| Formula | System | Method | Remark | Result |
|---|---|---|---|---|
| N replacing O, with added H, close to the interface of the a-SiO₂/a-InGaZnO₄ heterostructure, model no. 2 | distance from interface 1 into the amorphous InGaZnO₄: 6.4 Å | r²SCAN | one site in one model; the glass itself may hold the carrier; includes a wider rearrangement of the stack; an unsure charge correction; its depth differs with its charge; the same calculation in HSE06 missed its lab check | (+5/0) charge transition level above the VBM of amorphous InGaZnO₄ 0.68 eV |
| N_O point defect close to the interface of amorphous Al₂O₃ on amorphous InGaZnO₄ | 0.4 Å from interface 2 in a-Al₂O₃, coordinated by 2 Al and 2 In | HISS | one site in one model; a metastable level in HSE06; includes a wider rearrangement of the stack; not converged with the cell's size; an unsure charge correction; the same calculation in HSE06 missed its lab check | (+4/+3) charge transition level above the VBM of amorphous InGaZnO₄ 2.78 eV |